We ran DFT-r2SCAN on sulvanite VCu$_{3}$S$_{4}$ and found that its calculated density is 3.95 g/cm^3, its formation energy with respect to competing phases is -122 meV/atom and its E$_{coh}$ per atom is 4.24 eV per atom. Experimentally, VCu3S4 (P-43m) has a density of 4 g/cm³ (sulvanite, specific gravity, natural mineral).
We ran DFT-r2SCAN on ordered TiSn$_{0.125}$Si$_{0.875}$ (space group P$\bar{1}$) and found that its calculated density is 4.70 g/cm^3, its formation energy with respect to competing phases is 82 meV/atom, its E$_{coh}$ per atom is 5.27 eV per atom and its density of states at the Fermi level is 0.26 per eV per atom.
When VTaSi$_{4}$ (space group P2) is calculated with DFT-r2SCAN, the calculated density is 7.04 g/cm^3, the formation energy with respect to competing phases is 24 meV/atom, the E$_{coh}$ per atom is 5.63 eV per atom and the density of states at the Fermi level is 0.41 per eV per atom.
When La3CdO (space group Pm-3m) is calculated with DFT-r2SCAN, the calculated density is 6.90 g/cm^3, the formation energy with respect to competing phases is -31 meV/atom, the E$_{coh}$ per atom is 4.56 eV per atom and the density of states at the Fermi level is 0.66 per eV per atom.